{"compound": "Mg1 Sr5 (10-10)", "space_group": "P-62m", "system": "6.1 Å thick", "method": "BLYP", "work function φ [eV]": 0.71}
{"compound": "Ba1 Ca1 Ge2 Ni4 (11-20)", "space_group": "P-6m2", "system": "8.1 Å thick", "method": "r2SCAN+rVV10", "work function φ [eV]": 3.32}
{"compound": "Ag2 La1 Li1 P2", "system": "(10-10)-oriented film, slab thickness of about 15 Å, indexed in the ordered cell, Ag atoms nearest the surface replaced with In", "method": "HSE06", "remark": "doubtful: this k-mesh is coarse for a metal", "work function φ [eV]": 4.73}
{"compound": "Ti2Pt", "system": "(100) film, about 8 Å thick, with Ag for the outermost Pt", "method": "r2SCAN", "work function φ [eV]": 3.69}
{"compound": "Mo1 Ta1 (110)", "space_group": "I4/mmm", "system": "8.0 Å thick", "method": "HSE06", "work function φ [eV]": 3.90}
{"compound": "Au1 Co2 Hf2 (100)", "space_group": "P4/mbm", "system": "10.4 Å thick", "method": "HSE03", "work function φ [eV]": 3.82}
{"compound": "WPt2", "space_group": "Immm", "system": "(010) surface, 9.9 Å film", "method": "r2SCAN+SOC", "work function φ [eV]": 5.10}
{"compound": "Al3 V5 (100)", "space_group": "I-4m2", "system": "9.2 Å thick", "method": "optPBE-vdW", "work function φ [eV]": 4.62}
{"compound": "Co2 Ni3 Pt2 (11-20)", "space_group": "R-3m", "system": "3.9 Å thick", "method": "PBEsol", "work function φ [eV]": 4.95}
{"compound": "Al1 Mo4 S8 (001)", "space_group": "I-4m2", "system": "4.8 Å thick", "method": "LDA", "work function φ [eV]": 4.98}
{"compound": "Al1 Ca1 Si1 Zn2 (100)", "space_group": "Imm2", "system": "12.0 Å thick", "method": "r2SCAN+D3(BJ)", "work function φ [eV]": 3.98}
{"compound": "S1 Zr3 (010)", "space_group": "Cmcm", "system": "15.0 Å thick", "method": "r2SCAN+SOC", "work function φ [eV]": 3.82}
{"compound": "P2 Sc1 Zr1 (110)", "space_group": "P4/mmm", "system": "7.9 Å thick", "method": "HSE12s", "work function φ [eV]": 3.58}
{"compound": "Ta1 V5 W4 (101)", "space_group": "P4/mmm", "system": "9.0 Å thick", "method": "EV93", "work function φ [eV]": 3.45}
{"compound": "In5 Sn1 (10-10)", "space_group": "R32", "system": "6.6 Å thick", "method": "HSE06", "work function φ [eV]": 3.99}
{"compound": "B1 Pd1 Pt2 (100)", "space_group": "Cmcm", "system": "5.1 Å thick", "method": "PBEsol", "work function φ [eV]": 5.19}
{"compound": "Sr2SnSb2", "space_group": "P4/mbm", "system": "(100) surface, 4.1 Å film", "method": "HSEsol+SOC", "work function φ [eV]": 3.83}
{"compound": "PdSe6I2", "system": "Bi substituting for Se (site 2 of 3) in a sheet, 1 in 24", "method": "SOGGA", "remark": "doubtful: a missing or small moment may come from starting with too little spin, or none", "work function φ [eV]": 4.80}
{"compound": "L12 CrPt3 (311)", "system": "3.5 Å thick", "method": "HISS", "work function φ [eV]": 4.97}
{"compound": "Ru1 Ta8 (110)", "space_group": "I4/mmm", "system": "13.8 Å thick", "method": "BEEF-vdW", "work function φ [eV]": 5.00}
{"compound": "Co5 Cu1 Ga4 (110)", "space_group": "P4/mmm", "system": "8.0 Å thick", "method": "HSEsol", "work function φ [eV]": 4.33}
{"compound": "As2 Ba1 Nb1 Rh1 (100)", "space_group": "I-4m2", "system": "12.2 Å thick", "method": "r2SCAN", "work function φ [eV]": 3.90}
{"compound": "Sc1 Zn3 Zr1 (001)", "space_group": "Cmcm", "system": "8.5 Å thick", "method": "PBEsol", "work function φ [eV]": 4.10}
{"compound": "Co2 Ni1 Rh1 (11-20)", "space_group": "P3m1", "system": "6.4 Å thick", "method": "HSE06", "work function φ [eV]": 4.27}